{"formula": "gaseous GaMe2(SiCl3)", "case": "name: dimethyl(trichlorosilyl)gallium", "xc": "ωB97M-V//ωB97X-D3(BJ)", "Ga 4p share of the extra electron's orbital in the relaxed anion [%]": 52, "Ga 4s share of the extra electron's orbital in the relaxed anion [%]": 14, "C 2p share of the extra electron's orbital in the relaxed anion [%]": 6, "H 1s share of the extra electron's orbital in the relaxed anion [%]": 5, "Cl 3p share of the extra electron's orbital in the relaxed anion [%]": 5, "Si 3p share of the extra electron's orbital in the relaxed anion [%]": 4}